[optB88-vdW//rev-vdW-DF2] C2H6(a) → 2 CH3(a) over Mo(321) (remark: the same calculation in rev-vdW-DF2 missed its lab check): transition-state energy relative to the adsorbed reactant = 1.64 eV, transition-state energy referenced to the vapor-phase reactant = 1.24 eV
[rev-vdW-DF2] decomposition of chemisorbed or physisorbed AlCl3I to surface-bound AlCl3 and I on Al/Sc-terminated Al3Sc(111) (remark: this method missed its lab check): transition-state energy relative to the adsorbed reactant = 0.16 eV
[RPBE//rev-vdW-DF2] COH* dissociation into OH* and C* on the Al-terminated RuAl(100) surface: transition-state energy relative to the adsorbed reactant = 0.03 eV
[rev-vdW-DF2] dissociation of adsorbed SiH3Cl into SiH2Cl* and H* on Si-terminated Mo5Si3(110) (remark: this method missed its lab check; the barrier may be too low, as DFT didn't follow the whole path; it probably has a faster way to split): transition-state energy relative to the adsorbed reactant = 0.01 eV, transition-state energy referenced to the vapor-phase reactant = -1.29 eV
[rev-vdW-DF2] reaction C2H2* → 2 CH* on Al-terminated θ-CuAl2(001) (remark: this method missed its lab check; the surface itself rearranges): transition-state energy relative to the adsorbed reactant = 1.23 eV, transition-state energy referenced to the vapor-phase reactant = -0.99 eV
[r²SCAN+rVV10//rev-vdW-DF2] decomposition of chemisorbed or physisorbed CH2CCHCCH to surface-bound CH2CCHCC and H on Al/Ni-terminated NiAl(110) (remark: the same calculation in rev-vdW-DF2 missed its lab check): transition-state energy relative to the adsorbed reactant = 0.95 eV, transition-state energy referenced to the vapor-phase reactant = -2.51 eV
[r²SCAN+rVV10//rev-vdW-DF2] bond cleavage in MoO2(NH3)Br2* yielding MoO2(NH3)Br* and Br* on the Mo/N-terminated (001) facet of β-phase Mo2N (remark: the same calculation in rev-vdW-DF2 missed its lab check; further bonds break past the saddle): transition-state energy relative to the adsorbed reactant = 0.48 eV
[RPBE//rev-vdW-DF2] scission of surface-bound Co(CH2CHCH2)(CO)3 into surface-bound Co(CO)3 and CH2CHCH2 on the Al/Co termination of CoAl(110) (remark: the program warned about an electronic state; the reactant is unbound in this method, so this means little): transition-state energy relative to the adsorbed reactant = 0.69 eV
[r²SCAN+rVV10//rev-vdW-DF2] *CH2NH2 → *CHNH2 + *H on t-WSi2(112) (tetragonal phase, Si-terminated) (remark: the same calculation in rev-vdW-DF2 missed its lab check; the barrier may be too low, as DFT didn't follow the whole path): transition-state energy relative to the adsorbed reactant = 1.24 eV
[RPBE//rev-vdW-DF2] bond cleavage in adsorbed SiI2N(C(CH3)(NCH(CH3)2))(CH(CH3)2) yielding the adsorbates SiIN(C(CH3)(NCH(CH3)2))(CH(CH3)2) and I on NiSi(111) with mixed Ni/Si termination (remark: the saddle has no imaginary mode on a rigid slab; close to its periodic image, so may depend on the cell's size): transition-state energy relative to the adsorbed reactant = 0.10 eV
[optB88-vdW//rev-vdW-DF2] dissociation of adsorbed CH2 into CH* and H* on Si-terminated Mo3Si(110) (remark: the same calculation in rev-vdW-DF2 missed its lab check): transition-state energy relative to the adsorbed reactant = 0.54 eV
[RPBE//rev-vdW-DF2] H loss from Si2H6* to give SiH3SiH2* and H* on Si-terminated C49-TiSi2(021) (a axis shortest, b axis longest) (remark: the reactant is unbound in this method, so this means little): transition-state energy relative to the adsorbed reactant = 0.13 eV
[r²SCAN+rVV10//rev-vdW-DF2] CH2CHCHCHO(ads) → CH2CHCHCO(ads) + H(ads) on the Rh(211) surface (remark: the same calculation in rev-vdW-DF2 missed its lab check; the slab's lower magnetic state isn't used): transition-state energy relative to the adsorbed reactant = 0.77 eV
[rev-vdW-DF2] reaction TaH2(Cp)* → TaH2* + (Cp)* on Si-terminated TaSi2(10-12) (remark: this method missed its lab check; the surface itself rearranges; the path may rise further; the barrier may be far too high, as the path may not begin at the reactant's lowest pose; only an estimate, as no saddle converged): transition-state energy relative to the adsorbed reactant = 2.66 eV
[r²SCAN+rVV10//rev-vdW-DF2] cyclo[C(CH2CH3)CH2CH2CH2CH2]* → cyclo[C(CH2CH3)CH2CH2CH2CH]* + H* on the Si-terminated (111) surface of NiSi2 (remark: the same calculation in rev-vdW-DF2 missed its lab check): transition-state energy relative to the adsorbed reactant = 1.56 eV
[rev-vdW-DF2] dissociation of CNH2* into CNH* and H* on the Si-terminated TiSi(210) surface (lattice parameters b < c < a) (remark: this method missed its lab check): transition-state energy relative to the adsorbed reactant = 1.11 eV
[optB88-vdW//rev-vdW-DF2] elementary step Al(CH3CH(CH2)CH3)(ads) → Al(ads) + CH3CH(CH2)CH3(ads) on the mixed Al/Ir-terminated IrAl(110) surface (remark: the same calculation in rev-vdW-DF2 missed its lab check; a much lower path may exist): transition-state energy relative to the adsorbed reactant = 1.59 eV
[r²SCAN+rVV10//rev-vdW-DF2] reaction Ru(tmm)(CO)2* → Ru(CO)2* + tmm* on Ru(0001) precovered with 9.8 O per nm², 1.02 nm² cell, tmm: trimethylenemethane (remark: the same calculation in rev-vdW-DF2 missed its lab check on clean surfaces' barriers; the layer rearranges into a higher form than its reference, and a lower one may exist; the barrier may be too low, as DFT didn't follow the whole path; DFT didn't follow the whole path): transition-state energy relative to the adsorbed reactant = 3.23 eV, reverse reaction barrier with respect to separately adsorbed products = 4.00 eV, ΔΔE_TS (covered − clean, each vs. gas phase) = 4.30 eV
[r²SCAN+rVV10//rev-vdW-DF2] decomposition of chemisorbed or physisorbed RhCl2 to surface-bound RhCl and Cl on Al/Rh-terminated RhAl(110) (remark: the same calculation in rev-vdW-DF2 missed its lab check): transition-state energy relative to the adsorbed reactant = 0.36 eV
[rev-vdW-DF2] CH2C(C)CH* → CH2CC* + CH* on Si-terminated tetragonal MoSi2(112) (remark: this method missed its lab check; the surface itself rearranges): transition-state energy relative to the adsorbed reactant = 2.11 eV
[RPBE//rev-vdW-DF2] the reaction CH3CH* → CH3C* + H* on Ru/Si-terminated CsCl-type RuSi(110): transition-state energy relative to the adsorbed reactant = 0.21 eV
[rev-vdW-DF2] step with initial state cyclo[C(O)CCHCHCH]* and final state CHCHCHCCO* on Cu (111) (remark: this method missed its lab check): transition-state energy relative to the adsorbed reactant = 1.38 eV
[optB88-vdW//rev-vdW-DF2] reaction Al(N(CH3)2)2* → Al(N(CH3)2)* + N(CH3)2* on Al-terminated Al3Ti(110) (remark: the same calculation in rev-vdW-DF2 missed its lab check): transition-state energy relative to the adsorbed reactant = 1.17 eV
[RPBE//rev-vdW-DF2] scission of surface-bound Ti(NH2)(HF)F into surface-bound Ti(NH2)F and HF on the N/Ti termination of TiN(100) (remark: freeing the products takes more than this barrier; a reactant or product has no intact minimum): transition-state energy relative to the adsorbed reactant = 0.06 eV
[rev-vdW-DF2] reaction tmeda* → CH3N(CH2)CH2CH2N(CH3)CH3* + H* on Co/Si-terminated CoSi(100), tmeda: tetramethylethylenediamine (remark: this method missed its lab check): transition-state energy relative to the adsorbed reactant = 0.78 eV, transition-state energy referenced to the vapor-phase reactant = -1.24 eV
[r²SCAN+rVV10//rev-vdW-DF2] CH3NHCCH2(ads) → CH2CNHCH2(ads) + H(ads) on the Co(0001) surface (remark: the same calculation in rev-vdW-DF2 missed its lab check): transition-state energy relative to the adsorbed reactant = 1.04 eV
[optB88-vdW//rev-vdW-DF2] the reaction AlH3(N(CH3)3)* → AlH2(N(CH3)3)* + H* on Ni(111) (remark: the same calculation in rev-vdW-DF2 missed its lab check; it probably has a faster way to split): transition-state energy relative to the adsorbed reactant = 0.02 eV, transition-state energy referenced to the vapor-phase reactant = -2.77 eV
[r²SCAN+rVV10//rev-vdW-DF2] the reaction Ti(N(CH3)2)Cl* → Ti(N(CH3)2)* + Cl* on Al-terminated γ-TiAl(110) (remark: the same calculation in rev-vdW-DF2 missed its lab check; the energy of spin polarization is rev-vdW-DF2's; the slab's lower magnetic state isn't used): transition-state energy relative to the adsorbed reactant = 1.10 eV
[optB88-vdW//rev-vdW-DF2] N2H4(a) → 2 NH2(a) over W(110) (remark: the same calculation in rev-vdW-DF2 missed its lab check): transition-state energy relative to the adsorbed reactant = 0.21 eV, transition-state energy referenced to the vapor-phase reactant = -1.59 eV
[RPBE//rev-vdW-DF2] CH2CO(ads) → CH2C(ads) + O(ads) on the Ir(111) surface: transition-state energy relative to the adsorbed reactant = 1.40 eV, transition-state energy referenced to the vapor-phase reactant = 0.53 eV
[r²SCAN+rVV10//rev-vdW-DF2] reaction CO* → C* + O* on Si-terminated MnP-type RhSi(011) (axes b < a < c) (remark: the same calculation in rev-vdW-DF2 missed its lab check; a much lower path may exist): transition-state energy relative to the adsorbed reactant = 2.57 eV, transition-state energy referenced to the vapor-phase reactant = 1.25 eV
[rev-vdW-DF2] dissociation of adsorbed AlClF into AlF* and Cl* on Al-terminated Al3Ta(110) (remark: this method missed its lab check): transition-state energy relative to the adsorbed reactant = 0.72 eV